Computed values

* CrFe3Ir4 (I4/mmm, tetragonal): r²SCAN stiffness matrix element C11 354 GPa, stiffness matrix element C12 139 GPa, stiffness matrix element C13 209 GPa, stiffness matrix element C33 342 GPa, stiffness matrix element C44 177 GPa, stiffness matrix element C66 178 GPa
* B2 ZrCo: r²SCAN stiffness matrix element C11 228 GPa, stiffness matrix element C12 85.4 GPa, stiffness matrix element C44 65.1 GPa